| crystal | symmetry | functional | result |
|---|---|---|---|
| La6SiAs2Se3 | C2/m | r2SCAN+rVV10 | elastic constant (C11) 158 GPa; elastic constant (C12) 24.4 GPa; elastic constant (C13) 28.8 GPa; elastic constant (C22) 124 GPa; elastic constant (C23) 65.9 GPa; elastic constant (C33) 117 GPa |
| Ba2Cu2LaO8Ta | P4/mmm | DFT-r2SCAN | elastic constant (C11) 321 GPa; elastic constant (C12) 110 GPa; elastic constant (C13) 74.3 GPa; elastic constant (C33) 171 GPa; elastic constant (C44) 62.5 GPa; elastic constant (C66) 101 GPa |
| Sn2SrTe3 | P-3m1 | r2SCAN+rVV10 | elastic constant (C11) 74.4 GPa; elastic constant (C12) 18.5 GPa; elastic constant (C13) 32.8 GPa; elastic constant (C33) 65.9 GPa; elastic constant (C44) 41.3 GPa; elastic constant (C14) 18.3 GPa |
| Cu2PO4 | P-1 | DFT-r2SCAN | elastic constant (C45) -7.5 GPa; elastic constant (C46) 1.4 GPa; elastic constant (C56) 0.3 GPa |
| TaMoAs4 | Cm | DFT-r2SCAN | elastic constant (C44) 108 GPa; elastic constant (C55) 96.1 GPa; elastic constant (C66) 88.7 GPa; elastic constant (C15) -7.8 GPa; elastic constant (C25) 5.8 GPa; elastic constant (C35) 1.5 GPa |
| Lu5Pd2Sb | I4/mcm | DFT-r2SCAN | elastic constant (C11) 115 GPa; elastic constant (C12) 55.7 GPa; elastic constant (C13) 68.5 GPa; elastic constant (C33) 91.6 GPa; elastic constant (C44) 47.9 GPa; elastic constant (C66) 26.9 GPa |
| Mg2MnO2(BO3) | Pbam | r2SCAN+U | elastic constant (C44) 42.5 GPa; elastic constant (C55) 27.1 GPa; elastic constant (C66) 127 GPa |
| monoclinic CeO4Ta | P21/c | r2SCAN+U | elastic constant (C46) -5.9 GPa |